DFT results

methylated a-SiO2 representing SiOCH, with surface densities of 2.8 nm⁻² for Si-CH3 and 1.4 nm⁻² for OH, reaction [C2H2O2]H* + RuO4 → [C2H2O2]ORuO2(OH)* at a full inhibitor layer of acetic acid (bound by AcOH + OH* → C2H3O2* + H2O; 0.7 per nm²), at a gas pressure of 10 Pa, in a 1.45 nm² simulation cell
functional: transition-state theory on r2SCAN+rVV10
remark: not checked against measurements; one patch of a glass that a learned potential made; the product can fall back, so it assumes a further step that takes 1 s; the slab may have a lower form; with estimated vibrations
log₁₀ of the net reaction rate per surface site (s⁻¹) at 150 °C, side reactions ignored: -9.2
log₁₀ of the net reaction rate per surface site (s⁻¹) at 250 °C, side reactions ignored: -7.5
log₁₀ of the net reaction rate per surface site (s⁻¹) at 350 °C, side reactions ignored: -7.0